{"compound": "InBiF6", "space_group": "R-3", "method": "PET-MAD-S 1.6 (machine-learned potential)", "formation energy from the elements [eV per atom]": -2.7}